Calculations on the initial uptake of bis(2,4-dimethylpentadienyl)ruthenium after the inhibitor acetylacetone (enol) (100 Pa; a layer with a one-molecule gap in each cell wherever it stays) on bare Ru(0001) vs. a-SiO2 (4.1 OH/nm²) (P_prec = 10 Pa) with transition-state theory on optB88-vdW//r2SCAN+rVV10 (no better than guessing on published processes) (remark: r2SCAN+rVV10 missed its lab check on sticking probabilities; first steps on ideal surfaces, not a film's selectivity; one patch of a glass that a learned potential made; the slab has a lower form; this approach missed its lab check on selectivity; uptake on Ru(0001) may be too high; uptake on SiO2 is rough) yield a log10 of the uptake rate on Ru(0001) over that on SiO2 (250 °C) of 1.8 and a log10 of the uptake rate on Ru(0001) over that on SiO2 (350 °C) of 0.9.